r²SCAN run on ZrMnIr₂ [P4/mmm] finished: principal EFG component Vzz at the Ir site = 13.8 ×10²¹ V/m², asymmetry parameter η of the Ir EFG tensor = 0.85, absolute value of the nuclear quadrupole coupling constant of iridium = 272 MHz, highest ν_NQR(Ir) = 151 MHz
r2SCAN with HSE06 band edges run on tetragonal scheelite bismuth vanadate, vanadium antisite on the Bi site, optimal growth conditions for forming the defect finished: ΔHf (EF = E_VBM + Eg/2) = 1.86 eV
r²SCAN run on Sc₄Cu₂AuAl [R3̄m] finished: absolute value of the nuclear quadrupole coupling constant of gold = 26.6 MHz, highest ν_NQR(Au) = 13.3 MHz
r2SCAN+rVV10 run on Ba₂NiIn [Cm] finished: principal EFG component Vzz at the Ni site = 3.54 ×10²¹ V/m², asymmetry parameter η of the Ni EFG tensor = 0.53, absolute value of the nuclear quadrupole coupling constant of nickel = 13.9 MHz, highest ν_NQR(Ni) = 7.25 MHz, principal EFG component Vzz at the In site = -10.0 ×10²¹ V/m², asymmetry parameter η of the In EFG tensor = 0.99
r²SCAN run on LaFeSi [P4/nmm] finished: Néel transition temperature = 393 K, TMF = 542 K, paramagnetic Curie–Weiss temperature = -176 K, maximum spin wave speed c_max = 100 km s⁻¹, minimum magnon velocity v_min = 35 km s⁻¹
r²SCAN run on BeO (beryllium oxide) [P6₃mc], migration of the N_O–Vac_O pair, wurtzite, 1- charge state (remark: only the highest hops were relaxed with spin polarisation) finished: barrier to migration along, but not necessarily only along, [1 1̄ 0] = 5.07 eV
r²SCAN run on Ce₂NiIr [P2₁/m] finished: absolute value of the nuclear quadrupole coupling constant of iridium = 530 MHz, highest ν_NQR(Ir) = 293 MHz
r2SCAN+rVV10 run on a-Se₈₁Sb₁₉ finished: average coordination number = 2.204, energy of formation = -0.037 eV per atom
r2SCAN with HSE06 band edges run on Mg₂Ge₃O₈ [C2/m], Sb substituting for Ge (SbGe), 4h site at (0, 0.26, 0.5), under the most favorable growth conditions for the defect finished: ΔHf (EF = E_VBM + Eg/2) = 0.31 eV
r²SCAN run on Rb₂KHg₃F₁₂ [P1̄] finished: Rb 4p electron count per atom (filled states) = 6.0, rubidium 4p band centre (filled states only, valence band top at zero) = -7.85 eV, K 3p electron count per atom (filled states) = 6.0, potassium 3p band centre (filled states only, valence band top at zero) = -10.68 eV, Hg 5d electron count per atom (filled states) = 9.5, mercury 5d band centre (filled states only, valence band top at zero) = -5.48 eV
HSE06+SOC run on YAsTe [Pnma] finished: intrinsic Saa(300 K) = 42 uV/K, intrinsic Saa(600 K) = 61 uV/K, intrinsic Saa(900 K) = 77 uV/K, c-axis Seebeck coefficient αc (undoped, T = 300 K) = 1 uV/K, c-axis Seebeck coefficient αc (undoped, T = 600 K) = -9 uV/K, c-axis Seebeck coefficient αc (undoped, T = 900 K) = -19 uV/K
HSE06+SOC run on Ag₂HgGeO₄ [Fmm2], mobile holes (h⁺) finished: thermoelectric power at 600 K and a carrier density of 1e+18 cm⁻³ = 738 uV/K, thermoelectric power at 600 K and a carrier density of 1e+19 cm⁻³ = 580 uV/K, thermoelectric power at 600 K and a carrier density of 1e+20 cm⁻³ = 383 uV/K, thermoelectric power at 600 K and a carrier density of 1e+21 cm⁻³ = 194 uV/K
r2SCAN+SOC run on FeNi₃Pd₄ [C2/m] finished: Fe orbital magnetic moment (spin quantization axis along [1 0 0.92]) = 0.057 μ_B, Fe orbital moment for magnetization along the b axis = 0.057 μ_B
r2SCAN+SOC run on Co5Al4Si [P4/mmm] finished: magnetocrystalline anisotropy constant = -0.022 MJ/m³, magnetic anisotropy energy (MAE) = -0.0039 meV per magnetic atom
r2SCAN+U run on Mn₃AlO₆ [P1̄] finished: computed VBM-to-CBM gap of the insulating spin channel = 1.46 eV
r²SCAN run on La₂Pt₂Ga [Cmmm] finished: principal EFG component Vzz at the Pt site = -38.7 ×10²¹ V/m², asymmetry parameter η of the Pt EFG tensor = 0.88
r²SCAN run on RbCoUS₃ [Cmcm] finished: net magnetization = 0.00 Bohr magnetons per atom
r²SCAN run on Sr2AuGe2 [C2/m], 197Au Mössbauer spectrum finished: ΔEQ(Au) = 4.77 mm/s, principal EFG component Vzz at the Au site = 44.8 ×10²¹ V/m², asymmetry parameter η of the Au EFG tensor = 0.16
r²SCAN run on Mg₃Ir₂PdIn₃ [P6̄2m] finished: principal EFG component Vzz at the Ir site = 3.36 ×10²¹ V/m², asymmetry parameter η of the Ir EFG tensor = 0.00
r2SCAN+SOC run on CrNi₂ [I4/mmm] finished: magnetocrystalline anisotropy constant = 0.41 MJ/m³, magnetic anisotropy energy (MAE) = 0.086 meV per magnetic atom
r²SCAN run on marcasite-type osmium diphosphide finished: principal EFG component Vzz at the Os site = 42.5 ×10²¹ V/m², asymmetry parameter η of the Os EFG tensor = 0.65, absolute value of the nuclear quadrupole coupling constant of osmium = 884 MHz, highest ν_NQR(Os) = 472 MHz
r²SCAN run on VIrSi [Pnma] finished: Néel transition temperature = 410 K, TMF = 602 K, maximum spin wave speed c_max = 53 km s⁻¹, minimum magnon velocity v_min = 23 km s⁻¹
r²SCAN run on CaCe₂RhPt₂Pb₃ [Amm2] finished: principal EFG component Vzz at the Ca site = -0.47 ×10²¹ V/m², asymmetry parameter η of the Ca EFG tensor = 0.71, absolute value of the nuclear quadrupole coupling constant of calcium = 0.467 MHz, highest ν_NQR(Ca) = 0.095 MHz, asymmetry parameter η of the Rh EFG tensor = 0.21
r2SCAN+rVV10 run on SiO₂(101) [P4₁2₁2] on Nb₂O₅(100) finished: work of separation W_sep = 2.06 J/m², potential step due to the interface dipole = -0.49 eV
r²SCAN run on Sc3Ir2Au [P4/mmm] finished: principal EFG component Vzz at the Ir site = 4.78 ×10²¹ V/m², asymmetry parameter η of the Ir EFG tensor = 0.00, absolute value of the nuclear quadrupole coupling constant of iridium = 94.3 MHz, highest ν_NQR(Ir) = 47.1 MHz, principal EFG component Vzz at the Au site = 3.30 ×10²¹ V/m², asymmetry parameter η of the Au EFG tensor = 0.00
r²SCAN run on Ni15IrGe4 [P4/mmm], 193Ir Mössbauer spectrum finished: ΔEQ(Ir) = -0.85 mm/s, principal EFG component Vzz at the Ir site = -5.48 ×10²¹ V/m², asymmetry parameter η of the Ir EFG tensor = 0.00
r²SCAN run on Ba₈Pd₂PtAu [P2/m] finished: universal elastic anisotropy (AU) = 0.55
r2SCAN+rVV10 run on Rb₂Li₂PuTe₄ [C2/m] finished: computed energy gap including spin-orbit interaction = 0.29 eV
r²SCAN run on Mg₃IrPd₂In₃ [P6̄2m] finished: principal EFG component Vzz at the Ir site = 14.6 ×10²¹ V/m², asymmetry parameter η of the Ir EFG tensor = 0.00
r²SCAN run on Fe₆GaB₂ [Immm] finished: compression modulus = 184 GPa
HSE06 run on a-Sr₀.₂Ti₀.₂O₀.₆, Ag interstitial (Agᵢ), site average (remark: this method missed its lab check; a learned potential made the glass; only 3 of 6 sites gave a value) finished: vertical CTL (+3 → +2) vs. VBM = 2.20 eV, unrelaxed charge transition level, energy below E_CBM, +3 → +2 in the +3 geometry = 2.67 eV
HSE06 run on Sr3SnAs4 [Pnma], Si on As's site, site 8d at 0.13 0.53 0.96 finished: trap level Et − Ev (+1/0) = 0.10 eV, trap depth Ec − Et (+1/0) = 1.04 eV, trap level Et − Ev (0/−1) = 0.29 eV, trap depth Ec − Et (0/−1) = 0.85 eV